First-principles data

Within PET-OMat-S (machine-learned potential), orthorhombic TiHg2Se2S2 (No. 42) is found to have an energy of formation of -0.50 eV/atom. Within r²SCAN, orthorhombic Pd3Ba2 (No. 71) is found to have an energy of formation of -0.60 eV/atom. trigonal SnSi5 (No. 156) was studied in MACE-MPA-0 (machine-learned potential), where its energy of formation equals 0.10 eV/atom. Within r²SCAN, tetragonal Cu4PtCoMg2 (No. 139) (remark: not the ground state) is found to have an energy of formation of -0.14 eV/atom. Within PBEsol, orthorhombic SnGeO4 (No. 65) is found to have an energy of formation of -1.70 eV/atom. orthorhombic InGa3NAs3 (No. 25) was studied in PBEsol, where its energy of formation equals -0.11 eV/atom. Within r²SCAN, tetragonal Pt5CdSb (No. 123) is found to have an energy of formation of -0.31 eV/atom. Within PBEsol, tetragonal AgNa2AsS4 (No. 82) is found to have an energy of formation of -0.54 eV/atom.